Q: What does MACE-MPA-0 (machine-learned potential) give for a neutral Rh-on-Pd antisite defect in RhPd2 in P-3m1 (Pd-rich case, periodic cell with 27 atoms)?
A: The formation energy is -0.04 eV.

Task: estimate the DFT-PBE result for a neutral Zr vacancy in HZO in P-4m2 (24-site supercell, all Δμ = 0 relative to the elemental phases).
Answer: formation energy 15.92 eV

Task: estimate the PBE+D3(BJ) result for a neutral Se-on-Te antisite defect in Ga2TeSe in P-6m2 (32-site supercell, all Δμ = 0 relative to the elemental phases).
Answer: formation energy -0.57 eV

Q: What does DFT-PBEsol give for a neutral Ni-on-Zn antisite defect in L21 Ni2ZnGe (32-site supercell, all Δμ = 0 relative to the elemental phases)?
A: The formation energy is 0.00 eV.

Task: estimate the PBE+D3 result for a neutral Mg vacancy (site 1 of 2) in Mg2SnGeO6 in R3 (40-site supercell, all Δμ = 0 relative to the elemental phases) (remark: doubtful: it includes the strain energy of another functional's geometry).
Answer: formation energy 9.12 eV

Task: estimate the rSCAN result for a neutral Al-on-P antisite defect (next to 4 Al) in Al2GaP3 in P3m1 (24-site supercell, all Δμ = 0 relative to the elemental phases) (remark: doubtful: it includes the strain energy of another functional's geometry).
Answer: formation energy 4.27 eV

Q: What does MACE-MPA-0 (machine-learned potential) give for a neutral O vacancy (site 1 of 4) in zirconium titanate in P21/m (24-site supercell, all Δμ = 0 relative to the elemental phases)?
A: The formation energy is 6.04 eV.

Task: estimate the DFT-r2SCAN result for a neutral O vacancy (site 1 of 2) in Y3ScO6 in R3 (30-atom cell, from the pure elements).
Answer: formation energy 7.16 eV

Q: What does DFT-PBE give for a neutral O vacancy (site 4 of 4) in Ca3ZnCu2O6 in P2/m (24-atom cell, from the pure elements)?
A: The formation energy is 2.23 eV.

Task: estimate the DFT-r2SCAN result for a neutral Pt vacancy (site 1 of 2) in CoPt2Ni in P2/m (32-site supercell, all Δμ = 0 relative to the elemental phases) (remark: doubtful: it includes the strain energy of another functional's geometry).
Answer: formation energy 1.81 eV

Q: What does PET-OMat-S (machine-learned potential) give for the neutral Ru self-interstitial in LaRu2As2 in I4/mmm (25-site supercell, all Δμ = 0 relative to the elemental phases)?
A: The formation energy is 2.03 eV.

Q: What does PW91 give for a neutral Ta-on-Nb antisite defect in TaNbC in C2/m (+1.5% biaxial (11-20) strain, 24-atom supercell, elemental reference states) (remark: doubtful: it includes the strain energy of another functional's geometry)?
A: The formation energy is -0.15 eV.

Task: estimate the PBEsol+D3(BJ) result for a neutral H interstitial in GaAl2N3 in P2 (24-site supercell, all Δμ = 0 relative to the elemental phases) (remark: doubtful: it includes the strain energy of another functional's geometry).
Answer: formation energy 2.96 eV

Q: What does DFT (LDA) give for a neutral Te vacancy (site 4 of 4) in GeBi4Te7 in P-3m1 (36-site supercell, all Δμ = 0 relative to the elemental phases) (remark: doubtful)?
A: The formation energy is 1.70 eV.

Task: estimate the DFT-PBE result for a neutral Bi vacancy in LuBi2O4Cl in P4/mmm (32-site supercell, all Δμ = 0 relative to the elemental phases).
Answer: formation energy 6.60 eV

Q: What does SevenNet-0 (machine-learned potential) give for a neutral Te vacancy (site 2 of 4) in WMo3Te8 in Imm2 (24-site supercell, all Δμ = 0 relative to the elemental phases) (remark: doubtful: it includes the strain energy of another functional's geometry)?
A: The formation energy is 2.32 eV.

Task: estimate the PET-MAD-S 1.6 (machine-learned potential) result for a neutral N vacancy (site 3 of 3) in Hf5N5O2 in C2/m (36-site supercell, all Δμ = 0 relative to the elemental phases).
Answer: formation energy 4.67 eV

Q: What does SevenNet-l3i5+D3(BJ) (machine-learned potential) give for a neutral Ga vacancy in InGaS2 in P-6m2 (32-atom cell, from the pure elements)?
A: The formation energy is 2.49 eV.

Task: estimate the DFT-PBE result for a neutral In vacancy in zinc-blende InP in F-43m (32-atom cell, In-rich).
Answer: formation energy 4.28 eV

Task: estimate the DFT-PBE result for a neutral Ni-on-Se antisite defect in NiSbSe in P213 (24-site supercell, all Δμ = 0 relative to the elemental phases) (remark: doubtful: it includes the strain energy of another functional's geometry).
Answer: formation energy 1.63 eV

Task: estimate the rSCAN result for a neutral Si vacancy (site 1 of 3) in Lu2Si4TaNbO16 in P-4m2 (24-atom cell, from the pure elements) (remark: doubtful: it includes the strain energy of another functional's geometry).
Answer: formation energy 11.47 eV

Task: estimate the PET-OMat-S (machine-learned potential) result for a neutral As vacancy (next to 3 Al and 1 In) in InGaAlAs3 in P3m1 (24-site supercell, all Δμ = 0 relative to the elemental phases).
Answer: formation energy 3.12 eV

Task: estimate the DFT-PBEsol result for a neutral C interstitial in Al in Fm-3m (36-atom cell, from the pure elements) (remark: doubtful).
Answer: formation energy 1.37 eV

Task: estimate the DFT-PBEsol result for a neutral Hf-on-Ti antisite (site 1 of 2) in HfTi3N4 in C2/m (32-atom cell, from the pure elements) (remark: doubtful).
Answer: formation energy 0.26 eV

Task: estimate the DFT-PBEsol result for a neutral Nb vacancy in A15 Nb3Ga (Nb-rich case, periodic cell with 32 atoms).
Answer: formation energy 2.00 eV

Q: What does DFT-PBE give for a neutral Nb vacancy (site 2 of 2) in TaNb3O8 in Cmmm (24-site supercell, all Δμ = 0 relative to the elemental phases) (remark: doubtful: it includes the strain energy of another functional's geometry)?
A: The formation energy is 0.83 eV.

Task: estimate the DFT-r2SCAN result for a neutral Si vacancy (site 1 of 3) in SiSn in Imm2 (Si-rich case, periodic cell with 30 atoms) (remark: doubtful).
Answer: formation energy 2.04 eV

Task: estimate the DFT-PBE result for a neutral As-on-Ga antisite defect (site 1 of 2) in Ga2Al4PAs5 in P3m1 (36-site supercell, all Δμ = 0 relative to the elemental phases) (remark: doubtful: it includes the strain energy of another functional's geometry).
Answer: formation energy 2.08 eV

Q: What does Tersoff (force field) give for a neutral lattice vacancy in germanium in I41/amd (+0.5% biaxial (001) strain, 32-atom supercell, elemental reference states)?
A: The formation energy is 3.56 eV.
Measurements on Ge (Fd-3m) find a vacancy formation energy of 2.01 eV.

Task: estimate the SevenNet-0 (machine-learned potential) result for a neutral Hf vacancy (next to 3 N) in Hf4Al2CN in P-3m1 (32-site supercell, all Δμ = 0 relative to the elemental phases).
Answer: formation energy 2.78 eV

Task: estimate the MS2 result for a neutral Ge vacancy (site 4 of 4) in Ge6TeSe5 in Cm (36-site supercell, all Δμ = 0 relative to the elemental phases) (remark: doubtful: it includes the strain energy of another functional's geometry).
Answer: formation energy 0.49 eV

Task: estimate the DFT-PBEsol result for a neutral Ga vacancy in InGaPAs in R3m (28-site supercell, all Δμ = 0 relative to the elemental phases).
Answer: formation energy 2.32 eV